First-principles data

| Crystal | Symmetry | Case | Functional | Computed bandgap energy [eV] |
|---|---|---|---|---|
| Br (bromine) | No. 64 | under 4 GPa pressure | r2SCAN+D3(BJ) | 1.48 |